[Eliashberg theory (on r2SCAN's linear response, with PBEsol's spin-orbit correction)] SnNb5 (Cmmm): Sommerfeld coefficient γ (r2SCAN, SOC-corrected where applicable) = 21.56 mJ/(mol K²), anisotropic Eliashberg Tc with the r2SCAN functional (incl. SOC correction, if any) = 4.8 K, electron-phonon mass enhancement parameter λ = 0.70, superconducting critical temperature T_c from the isotropic Eliashberg equations = 4.4 K, r2SCAN Fermi-surface spread of the superconducting gap Δ_k, including any spin-orbit correction = 46 %, clean-limit London penetration depth (r2SCAN, with any spin-orbit correction) = 68 nm
[HSEsol] orthorhombic Sr2Si (Pnma): computed band gap E_g = 0.74 eV
[DFT-r2SCAN] SrLaEuNbO6 (P-1): ΔH_f = -3.29 eV atom⁻¹
[r2SCAN+rVV10] CaTe3O8 (C2/c): ρ = 5.78 g cm⁻³, energy relative to the most stable decomposition products = -38 meV/atom, atomisation energy per atom = 4.32 eV atom⁻¹; vs experimental value: density = 5.699 g/cm³ (carlfriesite, calculated from cell, X-ray)
[rev-vdW-DF2] GaPtBa2 (R3m): net spin moment = 0.00 μ_B/atom
[DFT-HSE06] MgRb2Te2 (Ibam): computed band gap E_g = 3.09 eV
[DFT-r2SCAN] (041) MoNbB surface (Cmcm): WF = 4.85 eV
[r2SCAN+rVV10] GdNa2KBr6 (R3) (remark: the magnetic order is undecided): net spin moment = 0.70 μ_B/atom